Sc5TaC4 in C2/m / r²SCAN / real part ε1 of the complex permittivity for 633 nm light: -1.2 / ε2 at 633 nm: 15
BaCa2LaAu4 in R-3m / r²SCAN / wavelength of the dip in R(λ): 450 nm / reflectivity at the dip wavelength: 20 %
ordered Sr0.5Ca0.5Se in P4/nmm / r2SCAN+rVV10 / effective mass of electrons: 0.40 m_e
KScMo2O8 in P-3m1 / r²SCAN / density-of-states mass of conduction electrons: 2.6 m_e / CB effective density of states at 300 K: 1e+20 per cm³ / energy of the next conduction band above the lowest one: 0.00 eV / mh*: 3.5 m_e / m*_DOS,h: 8.9 m_e / Nv at 300 K: 6.6e+20 per cm³
WFeB in P-62m / r²SCAN / electronic density of states at the Fermi level N(EF): 0.36 per eV per atom
Ba2AgUS5 in Cmc21 / r2SCAN+rVV10 / formation energy: -1.78 eV/atom
Y5GeSe4 in I4/m / r²SCAN / reflectance at 450 nm: 27 % / reflectance at 550 nm: 24 % / reflectance at 633 nm: 17 % / reflectance at 650 nm: 15 %
MnGa2I2Cl6 in C2/m / r2SCAN+U+rVV10 shifted to the HSE06 gap / real part of the refractive index for E ∥ b at 589 nm: 1.81 / principal index of refraction at λ = 589 nm with vibration direction 14° from c: 1.85 / index of refraction at 589 nm along a principal axis tilted 17° from a: 2.00
Sr4BiNTe in Cmcm / r2SCAN+rVV10 / atomic volume: 31.4 A^3/atom
Ta2NbMo in Fm-3m / r²SCAN / formation energy: -0.08 eV/atom
CoNi2Rh in I-4m2 / r²SCAN / average Bader volume of Co: 10.3 Å³ / average Bader volume of Ni: 10.7 Å³ / average Bader volume of Rh: 14.8 Å³
RbK5As2 in P3m1 / HSE06 / calculated energy band gap: 0.67 eV
Sr2CaAs2 in P-3m1 / r2SCAN+rVV10 / modulus of rigidity (G): 17.0 GPa / modulus of elasticity: 44.9 GPa / negative ratio of transverse to axial strain: 0.32 / D_calc: 3.96 g/cm^3 / bulk modulus −V(∂P/∂V): 40.2 GPa / elastic anisotropy index Aᵁ: 2.9
Eu4OBr6 in P63mc / r2SCAN+rVV10 / second-order elastic constant C11: 62.7 GPa / second-order elastic constant C12: 29.5 GPa / second-order elastic constant C13: 25.4 GPa / second-order elastic constant C33: 56.5 GPa / second-order elastic constant C44: 14.0 GPa
Sr3Pt2Zn3 in Cmcm / r²SCAN / formation energy: -0.64 eV/atom
YCrFeSi2 in I-4m2 / r²SCAN / largest spin magnetic moment in an atom-centered sphere: 2.14 μ_B